Simulation summary

When an In atom (bonded to 5 O; 3.41 Å from the defect) at interstitial H (charge -1; as H on metal; nearest metals Zn at 1.6 Å, Zn at 1.9 Å, In at 2.0 Å, Zn at 2.2 Å and In at 3.4 Å) in non-crystalline In–Ga–Zn oxide with [In]:[Ga]:[Zn] = 5:1:6 is calculated with r²SCAN (remark: such values missed their lab check, which had only other elements; a learned potential made the glass; usually not the lowest form at this charge), the C_Q(¹¹⁵In) is 171 MHz and the EFG tensor asymmetry is 0.31.
When an In atom (bonded to 5 O; 2.80 Å from the defect) at interstitial H (charge -1; as a hydroxyl; nearest metals Zn at 2.5 Å, Zn at 2.6 Å, In at 2.7 Å, In at 2.7 Å and In at 2.8 Å) in amorphous In-Zn-O with In:Zn = 5:1 is calculated with r²SCAN (remark: such values missed their lab check, which had only other elements; a learned potential made the glass; it may ionize in a larger cell; metals trap two of the electrons, and in HSE06 such forms are almost never as stable as charge +1), the C_Q(¹¹⁵In) is -304 MHz and the EFG tensor asymmetry is 0.82.
We ran LAK on r2SCAN geometries on an In atom (bonded to 6 O; to 5 O without the defect; 2.67 Å from the defect) at an O vacancy holding two H (charge +2; as one H on metal and a hydroxyl; the missing O was bonded to 2 In and 2 Ga; nearest metals Ga at 2.0 Å, In at 2.3 Å, Ga at 2.3 Å, In at 3.0 Å and In at 3.3 Å) in amorphous In-Ga oxide (In:Ga = 1:1) (remark: such values missed their lab check, which had only other elements; a learned potential made the glass) and found that its C_Q(¹¹⁵In) is -345 MHz.
We ran r²SCAN on an In atom (bonded to 5 O; 2.40 Å from the defect) at an O vacancy (charge +2; the missing O was bonded to 2 In, 1 Ga and 1 Zn; nearest metals In at 2.0 Å, Zn at 2.0 Å, In at 2.4 Å, Ga at 2.6 Å and Ga at 3.6 Å) in amorphous In-Ga-Zn oxide (In:Ga:Zn = 2:3:1) (remark: such values missed their lab check, which had only other elements; a learned potential made the glass) and found that its C_Q(¹¹⁵In) is 342 MHz and its EFG tensor asymmetry is 0.42.
We ran HSE06 on r2SCAN geometries on an In atom (bonded to 6 O; 3.53 Å from the defect) at an O vacancy with one H 2.8 Å away (charge -1; as H on metal; the missing O was bonded to 4 In; the metals nearest to the vacant site are In at 1.7 Å, In at 2.0 Å, In at 2.2 Å, In at 2.4 Å and Ga at 3.4 Å) in amorphous In-Ga-Zn oxide (In:Ga:Zn = 3:2:1) (remark: such values missed their lab check, which had only other elements; a learned potential made the glass; it may ionize in a larger cell; metals trap two of the electrons, and in HSE06 such forms are almost never as stable as charge +1; the sign means little, as η is near 1) and found that its C_Q(¹¹⁵In) is 162 MHz.
When an In atom (bonded to 4 O; to 5 O without the defect; 2.58 Å from the defect) at an O vacancy (charge +2; the missing O was bonded to 4 In; nearest metals In at 2.2 Å, In at 2.6 Å, In at 2.7 Å, In at 3.1 Å and In at 3.6 Å) in non-crystalline In–Ga–Zn oxide with [In]:[Ga]:[Zn] = 3:1:1 is calculated with HSE06 on r2SCAN geometries (remark: such values missed their lab check, which had only other elements; a learned potential made the glass), the C_Q(¹¹⁵In) is 304 MHz.
When an In atom (bonded to 5 O and 1 H; to 6 O without the defect; 2.31 Å from the defect) at an O vacancy holding one H (charge +1; as H on metal; the missing O was bonded to 3 In and 1 Zn; nearest metals In at 2.0 Å, Zn at 2.3 Å, In at 2.4 Å, In at 2.5 Å and Zn at 2.8 Å) in non-crystalline In–Ga–Zn oxide with [In]:[Ga]:[Zn] = 2:1:3 is calculated with LAK on r2SCAN geometries (remark: such values missed their lab check, which had only other elements; a learned potential made the glass), the C_Q(¹¹⁵In) is 175 MHz.
When an In atom (bonded to 5 O and 1 H; to 5 O without the defect; 1.94 Å from the defect) at an O vacancy holding one H (charge -1; as H on metal; the missing O was bonded to 2 Ga; nearest metals Ga at 1.4 Å, Ga at 1.7 Å, Ga at 2.6 Å, In at 2.9 Å and In at 3.5 Å) in amorphous In-Ga-O with In:Ga = 1:2 is calculated with HSE06 on r2SCAN geometries (remark: such values missed their lab check, which had only other elements; a learned potential made the glass; metals trap two of the electrons, and in HSE06 such forms are almost never as stable as charge +1), the C_Q(¹¹⁵In) is -218 MHz.
We ran LAK on r2SCAN geometries on an In atom (bonded to 5 O; to 6 O without the defect; 2.62 Å from the defect) at an O vacancy (charge 0; the missing O was bonded to 3 In and 1 Zn; nearest metals In at 1.7 Å, Zn at 1.8 Å, In at 2.1 Å, In at 2.6 Å and Zn at 3.5 Å) in amorphous In-Ga-Zn oxide (In:Ga:Zn = 2:1:2) (remark: such values missed their lab check, which had only other elements; a learned potential made the glass) and found that its C_Q(¹¹⁵In) is 172 MHz.
We ran HSE06 on r2SCAN geometries on an In atom (bonded to 5 O at 2.06 to 2.27 Å) in amorphous In-Ga-O with In:Ga = 3:1 (quenched structure 6, no defects) (remark: such values missed their lab check, which had only other elements; a learned potential made the glass) and found that its C_Q(¹¹⁵In) is 375 MHz.
When an In atom (bonded to 5 O; to 6 O without the defect; 2.52 Å from the defect) at an O vacancy (charge +2; the missing O was bonded to 1 In and 2 Ga; nearest metals Ga at 1.7 Å, Ga at 2.3 Å, In at 2.5 Å, Ga at 3.0 Å and Ga at 3.2 Å) in amorphous In-Ga oxide (In:Ga = 1:5) is calculated with HSE06 on r2SCAN geometries (remark: such values missed their lab check, which had only other elements; a learned potential made the glass), the C_Q(¹¹⁵In) is 268 MHz.
When an In atom (bonded to 6 O; 2.74 Å from the defect) at interstitial H (charge -1; as a hydroxyl; nearest metals Zn at 2.3 Å, Zn at 2.5 Å, Zn at 2.7 Å, In at 2.7 Å and In at 2.7 Å) in amorphous In-Zn-O with In:Zn = 1:3 is calculated with r²SCAN (remark: such values missed their lab check, which had only other elements; a learned potential made the glass; it may ionize in a larger cell; metals trap two of the electrons, and in HSE06 such forms are almost never as stable as charge +1), the C_Q(¹¹⁵In) is 178 MHz and the EFG tensor asymmetry is 0.46.
When an In atom (bonded to 6 O at 2.06 to 2.59 Å) in amorphous In-Ga-Zn oxide (In:Ga:Zn = 1:2:1) (defect-free, quenched sample 8) is calculated with HSE06 on r2SCAN geometries (remark: such values missed their lab check, which had only other elements; a learned potential made the glass), the C_Q(¹¹⁵In) is 221 MHz.
We ran HSE06 on r2SCAN geometries on an In atom (bonded to 6 O; 3.72 Å from the defect) at an O vacancy with one H 3.7 Å away (charge -1; as H on metal; the missing O was bonded to 1 In and 2 Zn; the metals nearest to the vacant site are Zn at 1.7 Å, In at 1.8 Å, Zn at 1.8 Å, Zn at 3.0 Å and In at 3.4 Å) in amorphous In-Zn oxide (In:Zn = 2:1) (remark: such values missed their lab check, which had only other elements; a learned potential made the glass; it may ionize in a larger cell; metals trap two of the electrons, and in HSE06 such forms are almost never as stable as charge +1) and found that its C_Q(¹¹⁵In) is 200 MHz.
When an In atom (bonded to 5 O; 3.24 Å from the defect) at an O vacancy with one H 2.1 Å away (charge -1; as H on metal; the missing O was bonded to 1 Ga and 3 Zn; the metals nearest to the vacant site are Ga at 1.7 Å, Zn at 1.8 Å, Zn at 2.0 Å, Zn at 2.6 Å and Zn at 2.7 Å) in amorphous InGaZnO4 (cooled at 270 K/ps) is calculated with HSE06 on r2SCAN geometries (remark: such values missed their lab check, which had only other elements; a learned potential made the glass; it may ionize in a larger cell; metals trap two of the electrons, and in HSE06 such forms are almost never as stable as charge +1; includes a lasting rearrangement of the glass), the C_Q(¹¹⁵In) is -150 MHz.
When an In atom (bonded to 5 O; 3.49 Å from the defect) at an O vacancy holding one H (charge -1; as H on metal; the missing O was bonded to 2 In and 2 Zn; nearest metals Zn at 1.9 Å, In at 2.1 Å, Zn at 2.4 Å, In at 2.5 Å and Zn at 2.9 Å) in amorphous In-Zn oxide (In:Zn = 1:2) is calculated with LAK on r2SCAN geometries (remark: such values missed their lab check, which had only other elements; a learned potential made the glass; it may ionize in a larger cell; metals trap two of the electrons, and in HSE06 such forms are almost never as stable as charge +1; includes a lasting rearrangement of the glass), the C_Q(¹¹⁵In) is -233 MHz.
When an In atom (bonded to 6 O at 2.13 to 2.33 Å) in amorphous In-Zn-O with In:Zn = 1:5 (quenched structure 6, no defects) is calculated with HSE06 on r2SCAN geometries (remark: such values missed their lab check, which had only other elements; a learned potential made the glass), the C_Q(¹¹⁵In) is -173 MHz.
When an In atom (bonded to 6 O at 2.03 to 2.39 Å) in amorphous In-Ga-Zn oxide (In:Ga:Zn = 4:1:1) (defect-free, quenched sample 6) is calculated with HSE06 on r2SCAN geometries (remark: such values missed their lab check, which had only other elements; a learned potential made the glass), the C_Q(¹¹⁵In) is -382 MHz.
When an In atom (bonded to 5 O at 2.06 to 2.17 Å) in amorphous In-Ga-O with In:Ga = 2:1 (quenched structure 6, no defects) is calculated with HSE06 on r2SCAN geometries (remark: such values missed their lab check, which had only other elements; a learned potential made the glass), the C_Q(¹¹⁵In) is -282 MHz.
When an In atom (bonded to 6 O; 3.47 Å from the defect) at an O vacancy holding two H (charge +2; as one H on metal and a hydroxyl; the missing O was bonded to 4 In; nearest metals In at 2.1 Å, In at 2.3 Å, In at 2.3 Å, In at 2.6 Å and Ga at 3.5 Å) in non-crystalline In–Ga–Zn oxide with [In]:[Ga]:[Zn] = 3:1:2 is calculated with r²SCAN (remark: such values missed their lab check, which had only other elements; a learned potential made the glass), the C_Q(¹¹⁵In) is -369 MHz and the EFG tensor asymmetry is 0.41.
When an In atom (bonded to 5 O; 3.13 Å from the defect) at interstitial H (charge -1; as a hydroxyl; nearest metals In at 2.6 Å, In at 2.6 Å, In at 2.7 Å, In at 2.8 Å and In at 3.1 Å) in amorphous In-Ga-Zn oxide (In:Ga:Zn = 10:1:1) is calculated with LAK on r2SCAN geometries (remark: such values missed their lab check, which had only other elements; a learned potential made the glass; it may ionize in a larger cell; metals trap two of the electrons, and in HSE06 such forms are almost never as stable as charge +1), the C_Q(¹¹⁵In) is -227 MHz.
When an In atom (bonded to 5 O and 1 H; to 5 O without the defect; 1.96 Å from the defect) at interstitial H (charge -1; as H on metal; nearest metals In at 2.0 Å, In at 2.0 Å, Zn at 2.6 Å, Zn at 3.0 Å and Ga at 3.2 Å) in non-crystalline In–Ga–Zn oxide with [In]:[Ga]:[Zn] = 5:1:3 is calculated with LAK on r2SCAN geometries (remark: such values missed their lab check, which had only other elements; a learned potential made the glass; usually not the lowest form at this charge), the C_Q(¹¹⁵In) is 154 MHz.
We ran r²SCAN on an In atom (bonded to 5 O at 2.10 to 2.29 Å) in non-crystalline In–Ga–Zn oxide with [In]:[Ga]:[Zn] = 1:3:6 (quenched structure 7, no defects) (remark: such values missed their lab check, which had only other elements; a learned potential made the glass) and found that its C_Q(¹¹⁵In) is 154 MHz and its EFG tensor asymmetry is 0.44.